{"compound": "CeCu2In", "space_group": "Fm-3m", "method": "r2SCAN", "minimum cerium–copper bond distance d_min [angstrom]": 2.92, "minimum copper–indium bond distance d_min [angstrom]": 2.92}
{"compound": "Sr3Ir4Si4", "space_group": "I-43m", "method": "r2SCAN", "Fermi-level DOS projected onto Sr 4d orbitals (per eV per Sr atom)": 0.38, "Fermi-level DOS projected onto Ir 5d orbitals (per eV per Ir atom)": 0.48, "Fermi-level DOS projected onto Si 3p orbitals (per eV per Si atom)": 0.33}
{"compound": "CsCl-type barium telluride", "method": "HSE06", "calculated smallest direct band-gap energy E_g,dir [eV]": 1.71, "calculated band gap with SOC [eV]": 1.42, "calculated min. direct gap (incl. SOC) [eV]": 1.53}
{"compound": "MgAg4Sn", "space_group": "C2/m", "method": "r2SCAN", "reflectance at a wavelength of 450 nm [%]": 72, "reflectance at a wavelength of 550 nm [%]": 78, "reflectance at a wavelength of 633 nm [%]": 78, "reflectance at a wavelength of 650 nm [%]": 78}
{"compound": "Ni2HfAl", "space_group": "P63/mmc", "method": "r2SCAN", "mean atoms-in-molecules (AIM) charge on Ni [e]": -1.66, "mean atoms-in-molecules (AIM) charge on Hf [e]": 1.67, "mean atoms-in-molecules (AIM) charge on Al [e]": 1.65}
{"compound": "Tl2InBr3", "space_group": "R-3c", "method": "r2SCAN+SOC", "spin splitting of the valence band [meV]": 0.00, "spin-splitting coefficient α_VB [eV Å]": 0.00, "conduction-band spin splitting [meV]": 0.00, "linear spin-splitting coefficient of the conduction band [eV Å]": 0.00}
{"compound": "Ce3O4Br", "space_group": "Cmcm", "method": "r2SCAN+U", "N_v at room temperature [per cm³]": 8.9e+20, "energy offset ΔE to the next same-spin valence band [eV]": 0.00}
{"compound": "LiBa3RuO6", "space_group": "R-3c", "method": "r2SCAN shifted to the HSE06 gap", "photon energy hν at the 1 per micron onset of direct absorption [eV]": 2.91, "calculated excess of the optical onset over the energy gap [eV]": 0.00, "photon energy hν at the 10 per micron onset of direct absorption [eV]": 3.00, "α at 589 nm (direct transitions only) [per μm]": 0.00, "photovoltaic efficiency limit of a 0.5 μm film from direct optical transitions [%]": 4.4}
{"compound": "SrPdZrS3", "space_group": "P21/m", "method": "r2SCAN", "E_f [eV per atom]": -1.73}
{"compound": "CrU2N3", "space_group": "Immm", "method": "r2SCAN", "Fermi-level density of states g(E_F) in the presence of SOC [per eV per atom]": 0.75}
{"compound": "Zr3NiIrPtAl3", "space_group": "P-6", "method": "r2SCAN", "V/N [Å3/atom]": 17.0}
{"compound": "C10H13NaO9", "space_group": "P-1", "method": "r2SCAN+rVV10", "B/G": 2.76, "longitudinal wave velocity [km/s]": 3.83, "transverse elastic wave velocity v_t [km/s]": 1.89, "Debye-averaged speed of sound [km/s]": 2.12, "T_Debye [K]": 307, "κ_ph,min [W m-1 K-1]": 1.0}
{"compound": "CaLa2Cu", "space_group": "P4/mmm", "method": "r2SCAN", "minimum lanthanum–copper bond distance d_min [angstrom]": 3.10, "nearest-neighbour spacing d(Ca–Ca) [angstrom]": 3.76}
{"compound": "Na3Mn2NpS6", "space_group": "C2/m", "method": "r2SCAN", "Fermi-level density of states g(E_F) in the presence of SOC [per eV per atom]": 0.39}
{"compound": "AuSb", "space_group": "P63/mmc", "method": "r2SCAN", "E_f [eV per atom]": 0.02}
{"compound": "SrAg2ScF8", "space_group": "P-1", "method": "r2SCAN shifted to the HSE06 gap", "index of refraction at 589 nm for light polarized 3° from the c-axis": 1.01, "refractive index at 589 nm in a direction 6° from the a axis": 1.57, "n(589 nm, E nearly ⊥ ac)": 1.71}